Calculated properties

LAK on r2SCAN geometries run on non-crystalline In–Ga–Zn oxide with [In]:[Ga]:[Zn] = 1:3:2, O atom (bonded to 1 In, 1 Ga and 1 Zn; 3.15 Å from the defect) at an O vacancy (charge 0; the missing O was bonded to 2 In, 1 Ga and 1 Zn; nearest metals In at 1.8 Å, Zn at 1.9 Å, In at 2.3 Å, Zn at 3.2 Å and Ga at 3.2 Å) (remark: such values missed their lab check; a learned potential made the glass; includes a lasting rearrangement of the glass) finished: ¹⁷O C_Q = 3.66 MHz
r2SCAN run on a-InGaO (In:Ga = 1:1), O atom (bonded to 2 In and 1 Ga; 2.86 Å from the defect) at an O vacancy holding one H (charge +1; as H on metal; the missing O was bonded to 2 In and 2 Ga; nearest metals Ga at 2.1 Å, In at 2.2 Å, Ga at 2.4 Å, In at 2.9 Å and In at 3.4 Å) (remark: such values missed their lab check; a learned potential made the glass; the structure isn't a minimum in HSE06; the sign means little, as η is near 1) finished: ¹⁷O C_Q = 5.32 MHz, quadrupolar asymmetry = 0.91